With r2SCAN meta-GGA, we obtain for orthorhombic TaWCN in Pmm2 a mean atomic volume of 10.6 Å³/atom.

With r2SCAN+D4, we obtain for triclinic C7H5N3S2 in P1 a mean atomic volume of 14.2 Å³/atom.

Calculations on Fe4TlSb12 in Im-3 with r2SCAN meta-GGA yield a mean atomic volume of 23.4 Å³/atom.

With r2SCAN+rVV10, we obtain for BaCu2O2Br in I4/m a mean atomic volume of 20.6 Å³/atom.